| Compound | Symmetry | System | Method | Result |
|---|---|---|---|---|
| ordered Hf0.5Zr0.5O2 | Pc | Ga-Al pair (GaHf–AlHf), long-range-ordered alloy | HSE06 hybrid DFT | pair binding energy for (Al_{Hf}–Ga_{Hf})^{2-} from Al_{Hf}^{-} + Ga_{Hf}^{-} (positive = bound) 0.14 eV |
| β-distrontium silicate | P21/c | (10-1)-oriented surface, terminated by 2 O over O, from the bulk band edges | HSE06 hybrid DFT | VBM depth below vacuum 6.4 eV |
| pentatitanium trisilicide | P63/mcm | - | r2SCAN meta-GGA | smallest titanium–titanium separation d_min 2.55 Å; NN Ti–Si separation 2.56 Å |
| rock-salt thorium(IV) carbide | - | (110)-oriented surface, terminated by half a plane of ThC over ThC | r2SCAN meta-GGA | E_vac − EF 2.7 eV |